{"formula": "LaTiGe3", "sg": "P63/mmc", "xc": "r2SCAN", "imaginary part of the dielectric constant due to interband transitions at 3 eV": 19, "imaginary part of the dielectric constant due to interband transitions at 5 eV": 11}
{"formula": "NiLuC₂", "sg": "#38", "xc": "r2SCAN", "imaginary part of the dielectric constant due to interband transitions at 0.5 eV": 2.4, "imaginary part of the dielectric constant due to interband transitions at 0.75 eV": 6.2, "imaginary part of the dielectric constant due to interband transitions at 1 eV": 6.2, "imaginary part of the dielectric constant due to interband transitions at 1.25 eV": 6.7, "imaginary part of the dielectric constant due to interband transitions at 1.5 eV": 8.6, "imaginary part of the dielectric constant due to interband transitions at 2 eV": 15}
{"formula": "PtLa₂Si₃", "sg": "#191", "xc": "r2SCAN", "imaginary part of the dielectric constant due to interband transitions at 3 eV": 13, "imaginary part of the dielectric constant due to interband transitions at 5 eV": 9.4}
{"formula": "AlAg₃Te₄", "sg": "#121", "xc": "r2SCAN+rVV10", "imaginary part of the dielectric constant due to interband transitions at 0.5 eV": 39, "imaginary part of the dielectric constant due to interband transitions at 0.75 eV": 25, "imaginary part of the dielectric constant due to interband transitions at 1 eV": 9.3, "imaginary part of the dielectric constant due to interband transitions at 1.25 eV": 4.1, "imaginary part of the dielectric constant due to interband transitions at 1.5 eV": 2.6, "imaginary part of the dielectric constant due to interband transitions at 2 eV": 0.96}
{"formula": "Al₂CuPt₄Mg", "sg": "#166", "xc": "r2SCAN", "imaginary part of the dielectric constant due to interband transitions at 3 eV": 11, "imaginary part of the dielectric constant due to interband transitions at 5 eV": 5.2}
{"formula": "Ga₃RuY₂", "sg": "#166", "xc": "r2SCAN", "imaginary part of the dielectric constant due to interband transitions at 0.5 eV": 48, "imaginary part of the dielectric constant due to interband transitions at 0.75 eV": 40, "imaginary part of the dielectric constant due to interband transitions at 1 eV": 36, "imaginary part of the dielectric constant due to interband transitions at 1.25 eV": 28, "imaginary part of the dielectric constant due to interband transitions at 1.5 eV": 20, "imaginary part of the dielectric constant due to interband transitions at 2 eV": 19}
{"formula": "ThCaB₈", "sg": "#65", "xc": "r2SCAN", "imaginary part of the dielectric constant due to interband transitions at 0.5 eV": 38, "imaginary part of the dielectric constant due to interband transitions at 0.75 eV": 26, "imaginary part of the dielectric constant due to interband transitions at 1 eV": 15, "imaginary part of the dielectric constant due to interband transitions at 1.25 eV": 11, "imaginary part of the dielectric constant due to interband transitions at 1.5 eV": 9.8, "imaginary part of the dielectric constant due to interband transitions at 2 eV": 8.6}
{"formula": "Pd₇ScSr₂P₃", "sg": "#119", "xc": "r2SCAN", "imaginary part of the dielectric constant due to interband transitions at 0.5 eV": 45, "imaginary part of the dielectric constant due to interband transitions at 0.75 eV": 48, "imaginary part of the dielectric constant due to interband transitions at 1 eV": 21, "imaginary part of the dielectric constant due to interband transitions at 1.25 eV": 23, "imaginary part of the dielectric constant due to interband transitions at 1.5 eV": 20, "imaginary part of the dielectric constant due to interband transitions at 2 eV": 17}